Q: What does rev-vdW-DF2 give for an ordered monolayer of the carboxylic acid C7H6O2 (R-COOH → RCOO* + ½ H2, R = phenyl) on bare CoSi2(111), ending in a Si-Co-Si trilayer (grafting density 3.28 molecules/nm², 2 per simulation cell) (remark: this kind of calculation missed its lab check; such changes were mostly too negative)?
A: The work function shift relative to the uncoated surface is -2.32 eV.

Task: estimate the BEEF-vdW on rev-vdW-DF2 geometries result for an ordered monolayer of the aminosilane C10H12F5NSi (O-H* + R-SiMe2(NMe2) → O-SiMe2R* + HNMe2, R = pentafluorophenyl) on 4H-SiC(0001), with one OH on each top Si atom (3.05 molecules per nm², 2 per cell) (remark: this kind of calculation missed its lab check; on the hexagonally stacked one of this polytype's two terraces; such changes were mostly too negative; the uncoated slab has two close forms, which differ in work function).
Answer: coating-induced work function change Δφ from the vacuum level shift under flat-band conditions 1.07 eV

Task: estimate the BEEF-vdW on rev-vdW-DF2 geometries result for an ordered monolayer of the amine C10H6F17N (R-NH2 → RNH2*, R = 1H,1H,2H,2H-perfluorodecyl) on pristine (110) surface of rutile TiO$_2$ (grafting density 3.49 molecules/nm², 2 per simulation cell) (remark: this kind of calculation missed its lab check; sensitive to the slab's thickness; such changes were mostly too negative).
Answer: coating-induced work function change Δφ from the vacuum level shift under flat-band conditions -0.70 eV

Q: What does optB88-vdW on rev-vdW-DF2 geometries give for an ordered monolayer of the amine C12H27N (R-NH2 → RNH2*, R = dodecyl) on bare Ta(110) surface (grafting density 3.72 molecules/nm², 2 per simulation cell) (remark: this kind of calculation missed its lab check; such changes were mostly too negative; noisy by about 0.05 eV)?
A: The work function shift relative to the uncoated surface is -2.58 eV.

Task: estimate the r²SCAN+rVV10 on rev-vdW-DF2 geometries result for an ordered monolayer of the thiol C6H5F9S (R-SH → RS* + H*, R = 1H,1H,2H,2H-perfluorohexyl, H* on a surface anion) on wurtzite ZnO, clean (10-10) surface (grafting density 2.98 molecules/nm², 1 per simulation cell) (remark: this kind of calculation missed its lab check; such changes were mostly too negative).
Answer: coating-induced work function change Δφ from the vacuum level shift under flat-band conditions 0.28 eV

Task: estimate the optB88-vdW on rev-vdW-DF2 geometries result for an ordered monolayer of the alcohol C12H26O (R-OH → RO* + ½ H2, R = dodecyl) on bare Cu(100) (3.94 molecules per nm², 1 per cell) (remark: this kind of calculation missed its lab check; such changes were mostly too negative; noisy by about 0.05 eV).
Answer: work function shift relative to the uncoated surface -0.63 eV

Task: estimate the optB88-vdW on rev-vdW-DF2 geometries result for an ordered monolayer of the phosphonic acid C12H11O3P (R-PO(OH)2 → RPO3H* + ½ H2, R = biphenyl-4-yl) on bare Ag(111) surface (grafting density 3.97 molecules/nm², 2 per simulation cell) (remark: this kind of calculation missed its lab check; such changes were mostly too negative; noisy by about 0.05 eV).
Answer: work function shift relative to the uncoated surface -0.63 eV

Task: estimate the rev-vdW-DF2 result for an ordered monolayer of the phosphonic acid C11H23O3P (R-PO(OH)2 → RPO3H* + H*, R = undec-10-enyl, H* on a surface anion) on bare GaN(10-10) (3.04 molecules per nm², 1 per cell) (remark: this kind of calculation missed its lab check; such changes were mostly too negative; protons moved, so the layer isn't quite the equation's product).
Answer: coating-induced work function change Δφ from the vacuum level shift under flat-band conditions 0.68 eV

Task: estimate the optB88-vdW on rev-vdW-DF2 geometries result for an ordered monolayer of the carboxylic acid C13H26O2 (R-COOH → RCOO* + H*, R = dodecyl, H* on a surface anion) on bare tetragonal SrTiO3(001), SrO-ended (grafting density 4.95 molecules/nm², 3 per simulation cell) (remark: this kind of calculation missed its lab check; such changes were mostly too negative; includes a rearrangement of the surface).
Answer: coating-induced work function change Δφ from the vacuum level shift under flat-band conditions 2.02 eV

Q: What does r²SCAN+rVV10 on rev-vdW-DF2 geometries give for an ordered monolayer of the phosphonic acid C2H7O3P (R-PO(OH)2 → RPO3H* + ½ H2, R = ethyl) on bare Rh(111) surface (grafting density 3.22 molecules/nm², 1 per simulation cell) (remark: this kind of calculation missed its lab check; such changes were mostly too negative)?
A: The work function shift relative to the uncoated surface is -1.41 eV.

Task: estimate the r²SCAN+rVV10 on rev-vdW-DF2 geometries result for an ordered monolayer of the carboxylic acid C7HF5O2 (R-COOH → RCOO* + H*, R = pentafluorophenyl, H* on a surface anion) on bare (10-10) surface of AlN (grafting density 3.24 molecules/nm², 2 per simulation cell) (remark: this kind of calculation missed its lab check; such changes were mostly too negative).
Answer: coating-induced work function change Δφ from the vacuum level shift under flat-band conditions -0.79 eV

Q: What does rev-vdW-DF2 give for an ordered monolayer of the alkyne C12H5F17 (R-C≡CH → RCC* + ½ H2, R = 1H,1H,2H,2H-perfluorodecyl) on bare Au(111) surface (grafting density 2.75 molecules/nm², 1 per simulation cell) (remark: this kind of calculation missed its lab check; such changes were mostly too negative; without the herringbone reconstruction)?
A: The work function shift relative to the uncoated surface is -0.34 eV.

Task: estimate the optB88-vdW on rev-vdW-DF2 geometries result for an ordered monolayer of the alkyne C8H6 (R-C≡CH → RCC* + ½ H2, R = phenyl) on bare Co(0001) surface (grafting density 4.76 molecules/nm², 2 per simulation cell) (remark: this kind of calculation missed its lab check; such changes were mostly too negative; noisy by about 0.05 eV).
Answer: work function shift relative to the uncoated surface -1.32 eV

Q: What does rev-vdW-DF2 give for an ordered monolayer of the carboxylic acid C7HF5O2 (R-COOH → RCOO* + H*, R = pentafluorophenyl, H* on a surface anion) on bare monoclinic ZrO2(-111) (2.25 molecules per nm², 1 per cell) (remark: this kind of calculation missed its lab check; such changes were mostly too negative)?
A: The coating-induced work function change Δφ from the vacuum level shift under flat-band conditions is -0.38 eV.

Task: estimate the BEEF-vdW on rev-vdW-DF2 geometries result for an ordered monolayer of the thiol C11H24OS (R-SH → RS* + ½ H2, R = 11-hydroxyundecyl) on bare (110) surface of RuAl (grafting density 3.19 molecules/nm², 2 per simulation cell) (remark: this kind of calculation missed its lab check; r2SCAN+rVV10's magnetism here may be an artefact; such changes were mostly too negative).
Answer: work function shift relative to the uncoated surface -1.03 eV

Task: estimate the optB88-vdW on rev-vdW-DF2 geometries result for an ordered monolayer of the phosphonic acid C10H6F17O3P (R-PO(OH)2 → RPO3H* + ½ H2, R = 1H,1H,2H,2H-perfluorodecyl) on bare Pt(111) surface (grafting density 2.5 molecules/nm², 1 per simulation cell) (remark: this kind of calculation missed its lab check; such changes were mostly too negative; noisy by about 0.05 eV).
Answer: work function shift relative to the uncoated surface -0.11 eV

Q: What does BEEF-vdW on rev-vdW-DF2 geometries give for an ordered monolayer of the thiol C18H38S (R-SH → RS* + H*, R = octadecyl, H* on a surface anion) on bare (110) surface of RuO$_2$ (grafting density 2.55 molecules/nm², 1 per simulation cell) (remark: this kind of calculation missed its lab check; r2SCAN+rVV10's magnetism here may be an artefact; such changes were mostly too negative; without spin, though the layer may be magnetic)?
A: The work function shift relative to the uncoated surface is -0.67 eV.

Q: What does rev-vdW-DF2 give for an ordered monolayer of the carboxylic acid C7HF5O2 (R-COOH → RCOO* + H*, R = pentafluorophenyl, H* on a surface anion) on pristine (110) surface of rutile SnO$_2$ (grafting density 1.86 molecules/nm², 2 per simulation cell) (remark: this kind of calculation missed its lab check; sensitive to the slab's thickness; such changes were mostly too negative)?
A: The coating-induced work function change Δφ from the vacuum level shift under flat-band conditions is -1.06 eV.

Q: What does rev-vdW-DF2 give for an ordered monolayer of the alkene C13H27N (Si-H* + R-CH=CH2 → Si-CH2CH2R*, R = 11-aminoundecyl) on H-terminated Si(111) (one H per surface Si atom) (grafting density 3.13 molecules/nm², 2 per simulation cell) (remark: this kind of calculation missed its lab check; such changes were mostly too negative)?
A: The coating-induced work function change Δφ from the vacuum level shift under flat-band conditions is -1.38 eV.

Q: What does optB88-vdW on rev-vdW-DF2 geometries give for an ordered monolayer of the carboxylic acid C12H24O3 (R-COOH → RCOO* + ½ H2, R = 11-hydroxyundecyl) on bare (110) surface of NiAl (grafting density 3.46 molecules/nm², 2 per simulation cell) (remark: this kind of calculation missed its lab check; such changes were mostly too negative; noisy by about 0.05 eV)?
A: The work function shift relative to the uncoated surface is -1.73 eV.

Task: estimate the r²SCAN+rVV10 on rev-vdW-DF2 geometries result for an ordered monolayer of C6H6O (R-OH → RO* + ½ H2, R = phenyl) on bare W(110) (3.54 molecules per nm², 1 per cell) (remark: this kind of calculation missed its lab check; such changes were mostly too negative).
Answer: work function shift relative to the uncoated surface -1.20 eV

Q: What does rev-vdW-DF2 give for an ordered monolayer of the thiol C8H18S (R-SH → RS* + H*, R = octyl, H* on a surface anion) on bare rutile GeO2(110) (2.8 molecules per nm², 1 per cell) (remark: this kind of calculation missed its lab check; sensitive to the slab's thickness; such changes were mostly too negative)?
A: The coating-induced work function change Δφ from the vacuum level shift under flat-band conditions is -1.78 eV.

Task: estimate the optB88-vdW on rev-vdW-DF2 geometries result for an ordered monolayer of the carboxylic acid C9H18O2 (R-COOH → RCOO* + ½ H2, R = octyl) on bare (100) surface of ZrN (grafting density 3.82 molecules/nm², 2 per simulation cell) (remark: this kind of calculation missed its lab check; such changes were mostly too negative; noisy by about 0.05 eV).
Answer: work function shift relative to the uncoated surface 0.20 eV

Task: estimate the rev-vdW-DF2 result for an ordered monolayer of the carboxylic acid C13H23F3O2 (R-COOH → RCOO* + ½ H2, R = 12,12,12-trifluorododecyl) on bare Ir(111) surface (grafting density 3.93 molecules/nm², 1 per simulation cell) (remark: this kind of calculation missed its lab check; such changes were mostly too negative).
Answer: work function shift relative to the uncoated surface -0.81 eV

Task: estimate the r²SCAN+rVV10 on rev-vdW-DF2 geometries result for an ordered monolayer of the carboxylic acid C7H6O2 (R-COOH → RCOO* + ½ H2, R = phenyl) on bare Re(0001) surface (grafting density 5.08 molecules/nm², 2 per simulation cell) (remark: this kind of calculation missed its lab check; such changes were mostly too negative).
Answer: work function shift relative to the uncoated surface -2.05 eV

Task: estimate the r²SCAN+rVV10 on rev-vdW-DF2 geometries result for an ordered monolayer of the thiol C6H5F9S (R-SH → RS* + ½ H2, R = 1H,1H,2H,2H-perfluorohexyl) on bare Ru(0001) (2.27 molecules per nm², 1 per cell) (remark: this kind of calculation missed its lab check; such changes were mostly too negative).
Answer: work function shift relative to the uncoated surface -1.12 eV

Task: estimate the r²SCAN+rVV10 on rev-vdW-DF2 geometries result for an ordered monolayer of the aminosilane C15H33NSi (O-H* + R-SiMe2(NMe2) → O-SiMe2R* + HNMe2, R = undec-10-enyl) on surface-hydroxylated alpha-Al$_2$O$_3$(0001) with bridged OH groups at an areal density of 15.3 nm⁻² (grafting density 2.04 molecules/nm², 2 per simulation cell) (remark: this kind of calculation missed its lab check; such changes were mostly too negative).
Answer: coating-induced work function change Δφ from the vacuum level shift under flat-band conditions 0.57 eV

Task: estimate the optB88-vdW on rev-vdW-DF2 geometries result for an ordered monolayer of the phosphonic acid C6H7O3P (R-PO(OH)2 → RPO3H* + ½ H2, R = phenyl) on bare Ni(111) (3.21 molecules per nm², 1 per cell) (remark: this kind of calculation missed its lab check; such changes were mostly too negative; noisy by about 0.05 eV).
Answer: work function shift relative to the uncoated surface -1.58 eV